r²SCAN+U predicts that orthorhombic gadolinium orthochromite has a density of 7.63 g/cm³ and a formation energy ΔE_cp relative to the most competing phases of -76 meV per atom. Experimentally, it has a density of 7.662 g/cm³ (perovskite, from unit-cell volume).

DFT-r2SCAN gives monoclinic Ag4 In1 Mg1 in C2/m, monoclinic a density of 8.68 g/cm³, a formation energy ΔE_cp relative to the most competing phases of 7 meV per atom, a cohesive energy per atom of 2.70 eV atom⁻¹ and a Fermi-level density of states of 0.25 per eV per atom.

DFT-r2SCAN predicts that Be2Sn2As3P in C2 has a density of 4.91 g/cm³, a formation energy ΔE_cp relative to the most competing phases of 3 meV per atom and a cohesive energy per atom of 3.52 eV atom⁻¹.

r²SCAN+rVV10 predicts that Sc3NiSn2 in Pnma has a density of 5.70 g/cm³, a formation energy ΔE_cp relative to the most competing phases of 43 meV per atom, a cohesive energy per atom of 4.76 eV atom⁻¹ and a Fermi-level density of states of 0.40 per eV per atom.

r²SCAN+rVV10 gives monoclinic Al2 In1 P3 in Cc, monoclinic a density of 3.30 g/cm³, a formation energy ΔE_cp relative to the most competing phases of 3 meV per atom and a cohesive energy per atom of 4.06 eV atom⁻¹.

r²SCAN+U predicts that tetragonal O4 Sn1 V1 in I4_1md, tetragonal has a density of 5.90 g/cm³ and a formation energy ΔE_cp relative to the most competing phases of 40 meV per atom.

r²SCAN+rVV10 gives 1T-titanium disulphide in P-3m1, trigonal a density of 3.22 g/cm³, a formation energy ΔE_cp relative to the most competing phases of -28 meV per atom and a cohesive energy per atom of 5.19 eV atom⁻¹. In the lab, it shows a density of 3.27 g/cm³ (C6) and a cohesive energy of 4.94 eV per atom (heats of formation).

r²SCAN+rVV10 predicts that perovskite strontium tin oxide in Pnma, orthorhombic has a density of 6.43 g/cm³, a formation energy ΔE_cp relative to the most competing phases of -53 meV per atom and a cohesive energy per atom of 5.36 eV atom⁻¹. As measured, it has a density of 6.56 g/cm³ (orthorhombic, powder, X-ray density).

r²SCAN+rVV10 gives Mo2TcSe4 in P-1 a density of 6.72 g/cm³, a formation energy ΔE_cp relative to the most competing phases of -4 meV per atom, a cohesive energy per atom of 4.86 eV atom⁻¹ and a Fermi-level density of states of 0.21 per eV per atom.

DFT-r2SCAN gives monoclinic Ba2 O4 V1 in P2_1/c, monoclinic a density of 5.35 g/cm³, a formation energy ΔE_cp relative to the most competing phases of -7 meV per atom and a cohesive energy per atom of 5.86 eV atom⁻¹.

r²SCAN+rVV10 gives NaZn2AlS4 in Pmn21 a density of 3.06 g/cm³, a formation energy ΔE_cp relative to the most competing phases of 43 meV per atom and a cohesive energy per atom of 3.72 eV atom⁻¹.

DFT-r2SCAN predicts that Nd2Fe12P7 in P-6 has a density of 7.05 g/cm³, a formation energy ΔE_cp relative to the most competing phases of 69 meV per atom and a Fermi-level density of states of 0.51 per eV per atom.